Simulation summary

formula, space group, functional, result
rhombohedral Ca-Au-Pb compound Ca2Au3Pb2, R-3m, r²SCAN+rVV10, ρ_calc 10.92 g/cm³; energy above the lowest-energy combination of other phases -6 meV atom⁻¹; cohesive energy (E_coh) 3.75 eV per atom; density of states at the Fermi level 0.31 per eV per atom
cubic As1 Ga8 Sb7, F-43m, r²SCAN+rVV10, ρ_calc 5.57 g/cm³; energy above the lowest-energy combination of other phases 14 meV atom⁻¹; cohesive energy (E_coh) 3.15 eV per atom
Sr4PI5, C2/m, r²SCAN+rVV10, ρ_calc 4.19 g/cm³; energy above the lowest-energy combination of other phases 13 meV atom⁻¹; cohesive energy (E_coh) 3.70 eV per atom
hexagonal NdP3O9·3H2O, P-6, DFT (r2SCAN), ρ_calc 3.09 g/cm³; energy above the lowest-energy combination of other phases 34 meV atom⁻¹
hexagonal Gd-Ga compound GdGa3, P63/mmc, DFT (r2SCAN), ρ_calc 7.81 g/cm³; energy above the lowest-energy combination of other phases -5 meV atom⁻¹; cohesive energy (E_coh) 3.71 eV per atom; density of states at the Fermi level 0.23 per eV per atom
Zr3Fe4Ge4, Immm, DFT (r2SCAN), ρ_calc 7.58 g/cm³; energy above the lowest-energy combination of other phases 36 meV atom⁻¹; cohesive energy (E_coh) 5.14 eV per atom; density of states at the Fermi level 0.49 per eV per atom
LiInO2, I41/amd, DFT (r2SCAN), ρ_calc 5.86 g/cm³; energy above the lowest-energy combination of other phases -42 meV atom⁻¹; cohesive energy (E_coh) 4.36 eV per atom
cubic lead zirconium tungsten oxide (Pb8Zr7WO24), Pm-3m, r²SCANh, ρ_calc 8.41 g/cm³; energy above the lowest-energy combination of other phases 140 meV atom⁻¹